Simulation summary

With HSEsol, we obtain for an orthorhombic BeCd2SeTe2(010) slab [Imm2] (4.3 Å film) an ionization energy of 5.40 eV.
With DFT-LDA, we obtain for a tetragonal TaRuO4(100) slab [I41md] (10.2 Å film) a magnetic moment of 0.09 μB per atom.
With r2SCAN meta-GGA, we obtain for tetragonal K3RbCl8F4 [I4/mmm] an electron effective mass of 0.56 electron masses.
With DFT (PBEsol), we obtain for a hexagonal TaNiGa(10-10) slab [P-62m] (5.4 Å film) a surface energy of 2.82 J/m².
With r2SCAN meta-GGA, we obtain for tetragonal Nb3B2 [P4/mbm] a lattice constant a of 6.207 Å and a lattice constant c of 3.294 Å. When it is measured, a = 6.185, c = 3.28 Å (tetragonal).
Calculations on an orthorhombic NbSn(001) slab [Cmcm] (17.7 Å film) with MS-PBEl (remark: doubtful: it includes the strain energy of another functional's geometry) yield a surface energy of 1.93 J/m².
With r²SCAN+SOC, we obtain for a neutral In-on-Au antisite defect (next to 4 Ag and 4 In) in trigonal Au3Ag2In4 [P3m1] (36-atom cell) a density of states within about 0.4 eV of the Fermi level of 0.331 states/eV per atom.
With PET-OMat-S (machine-learned potential), we obtain for substitutional Li on the Ir site in CsCl-type IrAl (1 in 16) a substitution energy of 0.95 eV.
Calculations on a neutral Xe interstitial defect in trigonal BaPbOsO6 [P312] (27-atom cell) with HSE06 hybrid DFT yield a largest shift of a host atom of 0.894 Å.
Calculations on a tetragonal YCo2P2(100) slab [P4/nmm] (7.7 Å film) with r2SCAN meta-GGA yield a work function of 4.09 eV.
Calculations on CdPt2Ga [Fmmm] with rev-vdW-DF2 yield a volume of 16.1 Å³ per atom.
Calculations on substitutional Sb on the Se site (site 3 of 3) in a sheet of ordered InSe0.75S0.25 (1 in 12) with HSE06 hybrid DFT yield a theoretical widest gap near the Fermi level of 1.153 eV, a theoretical gap between filled and empty levels of 0.847 eV, a net spin moment of the cell of 1 μB and a largest spin moment on one atom of 0.382 μB.
Calculations on a neutral Se-on-S antisite defect (site 4 of 5) in a sheet of Sn4GeS5Se5 (30-atom cell) with DFT (PBEsol) (remark: doubtful) yield an electron affinity of 5.58 eV.
With rMS-RPBEl, we obtain for a neutral Mg-on-In antisite defect in tetragonal Mg4Pd3In [P4/mmm] (32-atom cell) a density of states within about 0.4 eV of the Fermi level of 0.342 states/eV per atom.
Calculations on TaIr2RuSi2 [I4mm] with HISS yield a volume of 13.4 Å³ per atom.
Calculations on the (100) surface of AlB2P2As [I-4m2] (3.4 Å film) with HSE12 yield an ionization energy of 5.66 eV.